r2SCAN gives GaO7SbSm2 in Imma, orthorhombic (remark: 4f levels left out) a calculated energy gap of 3.18 eV. r2SCAN predicts that Ca2Mn2O2SSe in Cm, monoclinic has a calculated energy gap of 2.40 eV. r2SCAN predicts that CaCu4La2Si4 in Immm, orthorhombic has a calculated energy gap of 0.00 eV. HSE06 predicts that Rb2NaLiTe2 in Ibam has a calculated energy gap of 2.98 eV. HSE06 gives NaBa3FeO6 in R-3c a calculated energy gap of 2.64 eV. r2SCAN+U predicts that AmCu2NbO8Ra2 in P4/mmm, tetragonal has a calculated energy gap of 0.00 eV. r2SCAN predicts that K3O6Tb2Y in C2/m, monoclinic (remark: 4f levels left out) has a calculated energy gap of 4.47 eV. r2SCAN predicts that BaSrBr2F2 in P4mm has a calculated energy gap of 5.42 eV.